Simulation summary

Calculations on the (101) surface of Al2GeTe [I-42d] with DFT-r2SCAN (remark: may be polar) yield a surface energy of 0.79 J m-2.
Calculations on a (111) slab of perovskite CaNbO₃ with DFT-r2SCAN yield a surface energy of 1.50 J m-2.
With DFT-r2SCAN, we obtain for the (13-1) surface of MgPdAu4 [C2/m] a surface energy of 0.99 J m-2.
With DFT-r2SCAN, we obtain for a (110) slab of orthorhombic La₂Ru [Pnma] a surface energy of 0.80 J m-2.